Simulation summary

Formula & Case & Method & Strain perpendicular to the (0001) plane [%] \\
\hline
wurtzite silicon carbide & +0.75% isotropic strain within the (0001) plane & r²SCAN & -0.126 \\